Calculated properties

- zinc-blende SiGe (F-43m), Ag on Si's site, an ordered alloy, net spin 2 μB at charge -1 and 1 μB at charge -2: DFT-HSE06 (remark: the spin is unsure; such values missed their lab check) emission linewidth at 0 K for hole capture by the -2 charge state 0.09 eV
- ruthenium aluminide (Pm$\bar{3}$m, no. 221), gallium diffusion by exchange with a vacancy, substitutional on the Al site, paired with an Al vacancy, chemical potentials limited by the elemental phases or spontaneous vacancy formation, competing compounds neglected: optB86b-vdW on r2SCAN geometries (remark: the same calculation in r2SCAN missed its lab check; a structure wasn't relaxed in its final electronic state; an upper bound; the vacancy wasn't relaxed in its final electronic state; diffusion in real samples may be far faster) Q with thermal equilibrium vacancies (Ru-rich limit) 5.34 eV, Q with thermal equilibrium vacancies (Al-rich limit) 6.60 eV
- amorphous In-Ga-Zn oxide (In:Ga:Zn = 1:4:1), Ga atom (bonded to 4 O; 3.92 Å from the defect) at interstitial H (charge -1; as a hydroxyl; nearest metals Zn at 2.7 Å, In at 2.7 Å, In at 3.1 Å, Zn at 3.2 Å and Ga at 3.3 Å): DFT-r2SCAN (remark: not checked against measurements; a learned potential made the glass; metals trap two of the electrons, and in HSE06 such forms are almost never as stable as charge +1; without the cell's charged background, about 0.2 eV higher per unit of positive charge; with the core hole its sign may differ) initial-state Ga 1s core-level binding energy shift relative to the Ga average in the defect-free film 0.30 eV, initial-state Ga 1s core-level binding energy shift relative to the same atom in the defect-free structure -0.05 eV
- alpha-Al2O3 (R-3c), Ge on Al's site next to La on Al's site, charge +1, atom: O with 3 Al at 1.88 to 2.00 Å and 1 Ge at 1.89 Å, 1.9 Å from the defect: PBEsol ΔSCF on r2SCAN geometries (remark: such values missed their lab check) ΔBE(O 1s) vs. defect-free bulk 0.58 eV
- added molybdenum atom in amorphous SiO$_{2}$ of low density, total charge +1, sample mean over the set of cells: DFT-r2SCAN (remark: the glass is a bond-switching model) Q$_{Bader}$(Mo) at the initial minimum of the migration path 0.88 e, M$_{tot}$ at the migration IS 5 μ_B, shortest interatomic distance to Mo in the initial state of migration 2.27 Å, network deformation energy of the glass in the initial configuration of the diffusion hop 0.48 eV
- boron nitride (F$\bar{4}$3m, no. 216), H$_{\mathrm{i}}$-C$_{\mathrm{B}}$, charge -1, spin 1/2, about Cs symmetry, nucleus: H with 1 C at 1.03 Å, part of the defect, 1.03 Å from the atom with the most spin: DFT-HSE06 (remark: this charge is never the stable one) isotropic component of the ¹H hyperfine tensor -9.70 MHz, axial component b of the ¹H hyperfine tensor (with A∥ = a + 2b) 19.0 MHz, net unpaired spin inside the atomic Voronoi polyhedron 0.012 electrons, s-orbital spin population in the atom's PAW sphere -0.002 electrons, N$_{p}$↑ − N$_{p}$↓ in the atom's PAW sphere 0.002 electrons
- O vacancy in amorphous Ga–Zn–O with a cation ratio Ga:Zn of 1:5, number of atoms: 150, sample index: 6: HISS + transition-state theory with r2SCAN prefactors (remark: a learned potential made the glass; not checked against measurements; corrected for the glass's own relaxation) Arrhenius E$_{a}$ of defect diffusivity D, charge +2, 100–400 °C 1.75 eV, log10 of the Arrhenius prefactor of the diffusivity in cm²/s for charge +2 between 100 and 400 °C 1.1
- amorphous Ga-Zn oxide (Ga:Zn = 1:1), O atom (of a hydroxyl; neighbours Ga at 1.86 Å (which has 4 O), Zn at 2.02 Å (4 O); H at 0.986 Å; 0.99 Å from the defect) at interstitial H (charge +1; as a hydroxyl; nearest metals Ga at 2.3 Å, Ga at 2.3 Å, Zn at 2.4 Å, Ga at 2.7 Å and Zn at 3.0 Å), 1 eV broadening, energy scale calibrated to ZnO's measured peak: r2SCAN with half a core hole (remark: not checked against measurements; a learned potential made the glass; includes a lasting rearrangement of the glass) σ$_{peak}$ (O K-edge absorption, 1st of 2 peaks) 0.87 Mb, σ$_{peak}$ (O K-edge, 2nd of 2 peaks) 1.53 Mb
- 2-electron reduction of [Te(OH)$_{6}$] to [TeO$_{3}$]²⁻ in water with release of 3 H$_{2}$O: ωB97M-V/SMD//B3LYP-D4 with 12 explicit outer waters plus a DLPNO-CCSD(T) correction found without them (remark: the method's mean absolute error on like measurements is 0.08 V) standard redox potential (vs. SHE) 0.54 V
- Ge–Si bond cleavage in Ge(OH)$_{3}$-SiH$_{3}$ (a cluster model of SiGe) by aqueous F⁻ in the presence of NH$_{4}$⁺, associative route in 1 M pre-associated etchant with 3 extra explicit solvent waters: ωB97M-V/SMD//B3LYP-D4 (remark: this method missed its lab check; the change with temperature is unreliable; ωB97M-V's barriers for Ge and SiGe are far above those from measured etch rates) activation free energy at 80 °C (largest rise from the reactants or any earlier minimum) 158.5 kJ/mol, per-bond log10 TST rate (rate in s⁻¹) for 1 M preassociated etchant at T = 80 °C -10.6
- substitutional Co on Al sites at the IrAl(110)/O-terminated α-quartz SiO$_{2}$(0001) coincidence interface, one solute per 1.27 nm² of interface, lattice-matched at 10:6 surface cells with a 0° twist, mismatch strain of 1.4% and -0.6% taken up by SiO$_{2}$: DFT-PBEsol (remark: the same calculation in r2SCAN missed its lab check; an idealized interface, with no sites tried inside the SiO2; the partner has distorted; the conductor would break within itself first; the fracture surfaces are metastable; the bare oxygen-rich face may have a lower form) free-surface minus interface segregation energy per solute atom (Rice-Wang, negative = embrittling), with the solute on the IrAl fracture surface -0.39 eV
- (101) surface of α-cristobalite SiO$_{2}$ with a single-silanol density of 4.9 nm⁻², Cu atom (in C5HCuF6O2; bonded to 2 O, and to O of the surface) of the adsorbed product of the step O-H* + Cu(hfac)2 → O-Cu(hfac)* + Hhfac, surface coverage 0.61 nm⁻²: r2SCAN on r2SCAN+rVV10 geometries (remark: the product may have lower forms) atoms-in-molecules (AIM) charge on Cu in the ground state 1.18 e, local spin moment m$_{s}$(Cu) in the ground state 0.64 μ_B
- a free-standing (001) film of 6 cation layers cut from polar orthorhombic (Pca21) ZrO2, polar axis c, 1×2 cell, with 2 × (OH⁻ added on the positive face and H⁺ added on the negative face), doped with 1 Zn for Zr and 1 O vacancy per 53 Å² cell, dopants in the outermost cation layer at the polarization's negative face: LDA on r2SCAN+rVV10 geometries (remark: not checked against measurements) ΔE$_{sol}$ for host + wurtzite ZnO → doped host + monoclinic ZrO$_{2}$ -0.235 eV per Zn
- amorphous In-Zn oxide (In:Zn = 1:1), O atom (bonded to 2 In and 2 Zn; 2.89 Å from the defect) at an O vacancy (charge 0; the missing O was bonded to 1 In and 2 Zn; nearest metals Zn at 1.4 Å, Zn at 1.7 Å, In at 1.9 Å, Zn at 3.4 Å and Zn at 3.5 Å): DFT-r2SCAN (remark: not checked against measurements; a learned potential made the glass; with the core hole its sign may differ) initial-state O 1s core-level binding energy shift relative to the O average in the defect-free film 0.25 eV, initial-state O 1s core-level binding energy shift relative to the same atom in the defect-free structure 0.06 eV
- the reaction HfH(cyclo[CCHCHCHCH])Cp(NH)Cl* → HfH(cyclo[CCHCHCHCH])(NH)Cl* + (Cp)* on Hf/N-terminated HfN(100): harmonic transition-state theory on optB88-vdW//rev-vdW-DF2 (remark: the same calculation in rev-vdW-DF2 missed its lab check on barriers) 200 °C forward rate constant, log10(k/s⁻¹) -2.4, 300 °C forward rate constant, log10(k/s⁻¹) 0.3, 400 °C forward rate constant, log10(k/s⁻¹) 2.2, log10 of the reverse rate coefficient in s⁻¹ per surface site at 300 °C, for unit coverages of the reacting species -1.4
- the gas-phase protolysis MoO2I2 + H2O2 → MoO2(OOH)I + HI: ωB97X-D3(BJ) ΔS$_{rxn}$ at 298 K and 1 bar -11.9 J/(mol K), ΔZPE_rxn -11.1 kJ/mol
- bare Al(111) slab, C atom (in CH2; bonded to 2 H, and to 2 Al of the surface) of the adsorbed product of the step Me* → CH2* + H* (earlier: Me is adsorbed alone), surface coverage 0.91 nm⁻²: PBEsol ΔSCF on r2SCAN+rVV10 geometries (remark: not checked against measurements; the product may have lower forms) C 1s BE shift from C with 4 bonded H neighbors in CH$_{4}$ vapor (WF of the adsorbate-free surface added) -4.01 eV
- clean (100) surface of TiN, reaction B2H6 → H* + B2H5* (dissociative adsorption), 1.16 nm² slab cell: RPBE//r2SCAN+rVV10 (remark: not checked against measurements) adsorption energy before reaction (negative if bound) 0.21 eV, reaction energy ΔE, separated reactants → product 1.38 eV
- bare Ti(0001), Si atom (in C5H14NSi; bonded to N and 3 C) of reacted SiMe3(NMe2) (split into C5H14NSi (on Ti) and H (on Ti)), coverage 0.84 per nm²: PBEsol ΔSCF on r2SCAN+rVV10 geometries (remark: its lab check passed, but had no case like this; other products may be lower) Si 2p3/2 binding energy (referenced to the Fermi level, calibrated to one measured line) 101.30 eV
- antipolar Pbca ZrO$_{2}$ (001) slab in vacuum (6 cation layers), Miller indices based on a 10.1 × 5.3 × 5.1 Å unit cell, unpassivated, 2 Y_Zr + 1 V_O per 53 Å² cell, Y in the first subsurface cation layer: r2SCAN+rVV10 (remark: not checked against measurements) ΔE$_{sol}$ (host + bixbyite Y$_{2}$O$_{3}$ → doped host + monoclinic ZrO$_{2}$) -0.165 eV per Y, ΔE$_{vac}$(doped) − ΔE$_{vac}$(undoped) with ΔE$_{vac}$ taken as dopant-side face minus far face 1.09 eV
- zinc-blende silicon carbide, Co$_{\mathrm{i}}$, defects of charge -1 at 1 × 10²⁰ cm⁻³, no scattering by free electrons or holes: r2SCAN + T-matrix and Boltzmann transport (remark: this method missed its lab check on dopants that give free carriers; the defect's scattering is probably a little low) avg. phonon-defect scattering rate (ΔIFC only, f = 2 THz) 0.071 ns⁻¹, avg. phonon-defect scattering rate (ΔIFC only, f = 3 THz) 0.40 ns⁻¹, avg. phonon-defect scattering rate (ΔIFC only, f = 4 THz) 1.4 ns⁻¹, avg. phonon-defect scattering rate (ΔIFC only, f = 6 THz) 8.2 ns⁻¹, avg. phonon-defect scattering rate (ΔIFC only, f = 8 THz) 38 ns⁻¹, avg. phonon-defect scattering rate (ΔIFC only, f = 12 THz) 46 ns⁻¹
- Al adatom adsorbed above the outer S atomic plane of free-standing monolayer Janus 2H-MoSSe: rev-vdW-DF2 charge state with the lowest formation energy at midgap E$_{F}$ 1 e
- (110)-cut slab of B1-AlN (Fm-3m) with 10 cationic layers and vacuum on both sides, 2×2 surface unit cell, area 46 Å², H$_{2}$O adsorbed on both sides, 2 on each: r2SCAN+rVV10 (remark: not checked against measurements; sensitive to the arrangement of H; the k-mesh can miss a band edge) ionisation energy (mean of both faces) 3.90 eV, electron affinity χ (two-surface average) 1.23 eV, calculated electronic band gap (counting any surface states) 2.67 eV
- Ni2Al3 (P-3m1), (10-10) surface, D513 structure, 17.3 Å slab, relaxed in the 1×1 cell, cut between atomic planes 1.16 Å apart, with Al outermost on one side and Ni and Al on the other, on the side cut with Ni and Al outermost, for the Ni atom 0.96 Å below the outermost atom: DFT-r2SCAN vertical shift from the bulk lattice site (positive towards the vacuum) 0.04 Å, in-plane displacement from the bulk position 0.00 Å, q$_{Bader}$ -2.23 e, minimum Ni-Al distance 2.395 Å
- single Hf atom on freestanding 1T-TiS$_{2}$ monolayer with two S vacancies at nearest sites on opposite faces, at its adsorption site: r2SCAN+rVV10 (remark: the spin state depends on the k-mesh) atomic moment of hafnium by Hirshfeld analysis 0.07 μ_B, total spin magnetic moment 3.12 μ_B
- hydroxylated m-ZrO$_{2}$($\bar{1}$11) at a bridging OH coverage of 4.5 nm⁻², F atom (bonded to Xe) of intact adsorbed XeF2, surface coverage 0.75 nm⁻²: r2SCAN on r2SCAN+rVV10 geometries (remark: at best metastable, as a reacted form is lower; less sure, as electrons probably drifted into a level that the hole pulls down) final-state partial charge on F from Bader analysis, including the charge of the core hole 0.03 e, increase in the adsorbate's Bader electron population with the core hole (an overestimate of the charge transfer) 0.49
- monoclinic hafnium oxide (P2$_{1}$/c, no. 14), H$_{\mathrm{i}}$-Si$_{\mathrm{Hf}}$, total magnetic moment 1 μB for q = 0 and 0 μB for q = -1: DFT-r2SCAN (remark: one charge is never the lowest (negative U)) configuration-coordinate difference ΔQ between the q = 0 and q = -1 equilibrium geometries 2.78 amu^½ Å, largest single-atom relaxation between charge states 0 and -1 1.02 Å
- amorphous In-Ga oxide (In:Ga = 1:5), Ga atom (bonded to 4 O; 3.60 Å from the defect) at an O vacancy holding one H (charge -1; as H on metal; the missing O was bonded to 1 In and 2 Ga; nearest metals Ga at 1.8 Å, In at 2.1 Å, Ga at 2.1 Å, Ga at 3.4 Å and Ga at 3.6 Å): HSE06 on r2SCAN geometries (remark: such values missed their lab check; a learned potential made the glass; metals trap two of the electrons, and in HSE06 such forms are almost never as stable as charge +1) gallium-71 quadrupolar coupling C_Q 23.8 MHz
- the reaction CH2CH(CH2)NH* → CH2CH(CH2)N* + H* on Al-terminated NiAl(100): rev-vdW-DF2 (remark: this method missed its lab check) energy barrier for the surface reaction from the adsorbed initial state 1.72 eV
- zero-bias junction of FE HfO$_{2}$(001) (Pca2_1) with Ti-terminated TiN(111) on both sides, 8 cation planes thick, rock-salt TiN strained to fit the film, abrupt single-domain model, polarization counted from cubic fluorite, with 1/2 O added and 1/2 H added for each outermost cation at its top interface: RPBE on r2SCAN+rVV10 geometries (remark: not checked against measurements) polarisation-induced change in mean electron barrier Δφ$_{n}$ (both interfaces, up state minus down state) -0.06 eV, energy difference between the two polarisation directions (upward minus downward) -0.29 J/m^2
- Si$_{3}$N$_{4}$ with an overlayer of SiO$_{2}$, Si atom (bonded to 1 O at 1.61 Å and 3 N at 1.69 to 1.82 Å; bonded to the added O; 2.3 Å into the amorphous Si3N4 from the interface) at interstitial O (charge -2; 2.6 Å into the amorphous Si3N4 from the interface) in a stack: DFT-HSE06 (remark: one small model of the interface) IAO partial charge on Si in the ground state 1.57 e
- carbon (Fd$\bar{3}$m, no. 227), Mg$_{\mathrm{C}}$-B$_{\mathrm{C}}$, charge +1, spin 1, about C3v symmetry, nucleus: C with 4 C at 1.53 to 1.55 Å, 2.34 Å from the atom with the most spin, mean of 3 alike: PBEsol on HSE06 geometries ¹³C isotropic hyperfine parameter a$_{iso}$ 9.87 MHz, anisotropic ¹³C HFC A$_{aniso}$ (A∥ = A$_{iso}$ + 2A_aniso) 2.33 MHz, net unpaired spin inside the atomic Voronoi polyhedron 0.034 electrons